First-principles data

| formula | symmetry | case | theory | remark | result |
|---|---|---|---|---|---|
| La₂ZnPdO₆ | P2₁/c | point defect Hᵢ | r²SCAN with HSE06 band edges | - | unpaired electrons (charge +1) 0.00; unpaired electrons (charge 0) 1; unpaired electrons (charge -1) 0.00 |
| Sr2ScTaO6 | P21/c | F on O's site, site 4e at 0.2 0.01 0.26 | r²SCAN with HSE06 band edges | further charges may be stable | unpaired electrons (charge +1) 0.00; unpaired electrons (charge 0) 1 |
| BaAg₂PdF₆ | C2/m | point defect Hᵢ | r²SCAN with HSE06 band edges | - | unpaired electrons (charge +1) 0.00; unpaired electrons (charge 0) 1; unpaired electrons (charge -1) 0.00 |
| MgBeSe₂ | I-42d | point defect Vac_Se | r²SCAN with HSE06 band edges | further charges may be stable | unpaired electrons (charge +2) 0.00; unpaired electrons (charge +1) 1; unpaired electrons (charge 0) 0.00; unpaired electrons (charge -2) 0.00 |
| CdPdF₆ | R-3 | point defect Y_Cd | r²SCAN with HSE06 band edges | further charges may be stable | unpaired electrons (charge +1) 0.00; unpaired electrons (charge 0) 1 |
| cubic scandium(III) fluoride | - | point defect Liᵢ | r²SCAN with HSE06 band edges | further charges may be stable | unpaired electrons (charge +1) 0.00; unpaired electrons (charge 0) 1 |
| ilmenite-type MgSnO3 | R-3 | Sn on Mg's site | r²SCAN with HSE06 band edges | further charges may be stable | unpaired electrons (charge +2) 0.00; unpaired electrons (charge +1) 1 |
| sulvanite Cu₃NbTe₄ | - | point defect F_Te | r²SCAN+rVV10 with HSE06 band edges | further charges may be stable | unpaired electrons (charge +1) 0.00; unpaired electrons (charge 0) 1 |
| rock-salt magnesium monoxide | - | point defect Agᵢ | r²SCAN with HSE06 band edges | - | unpaired electrons (charge +3) 0.00; unpaired electrons (charge +2) 1; unpaired electrons (charge +1) 0.00; unpaired electrons (charge 0) 1; unpaired electrons (charge -1) 0.00 |
| Bi₃(TeO₆)(BO₃) | P6₃ | point defect Oᵢ | r²SCAN with HSE06 band edges | - | unpaired electrons (charge +2) 0.00; unpaired electrons (charge +1) 1; unpaired electrons (charge 0) 0.00; unpaired electrons (charge -2) 0.00 |
| Ag₂ZnSiTe₄ | I-4 | point defect P_Si | r²SCAN+rVV10 with HSE06 band edges | - | unpaired electrons (charge +1) 0.00; unpaired electrons (charge 0) 1; unpaired electrons (charge -1) 0.00 |
| BaThBr₆ | Pmma | point defect K_Ba | r²SCAN+rVV10 with HSE06 band edges | further charges may be stable | unpaired electrons (charge 0) 1; unpaired electrons (charge -1) 0.00 |
| HfI₄ (hafnium iodide) | C2/c | point defect Vac_Hf | r²SCAN+rVV10 with HSE06 band edges | - | unpaired electrons (charge 0) 0.00; unpaired electrons (charge -1) 1; unpaired electrons (charge -2) 0.00 |
| Mg₈B₅N₁₀I | Imma | point defect Vac_N, site 16j at 0.14 0.04 0.65 | r²SCAN with HSE06 band edges | further charges may be stable | unpaired electrons (charge +1) 0.00; unpaired electrons (charge 0) 1 |
| Sr₂CaP₂ | Ibam | point defect La_Ca | r²SCAN+rVV10 with HSE06 band edges | further charges may be stable | unpaired electrons (charge +1) 0.00; unpaired electrons (charge 0) 1 |
| ordered MgTe₀.₇₅S₀.₂₅ | Pmn2₁ | point defect Vac_S | r²SCAN+rVV10 with HSE06 band edges | further charges may be stable | unpaired electrons (charge +2) 0.00; unpaired electrons (charge 0) 0.00; unpaired electrons (charge -1) 1 |